We ran r²SCAN+rVV10 on r²SCAN geometries on cleavage through a sheet of In on Al sites in the (111) plane of Al [Fm-3m] (3.63 In per nm² or 1 per 4 primitive cells of the plane, neutral cell, cut between atomic planes 2.30 Å apart) (remark: the same calculation in r2SCAN missed its lab check) and found that its change in the relaxed work of separation per In atom (its segregation energy from the crystal to the new surface, negative if it embrittles) is -0.89 eV and its relative change in the relaxed work of separation (from the pure crystal's) is -23.5 %.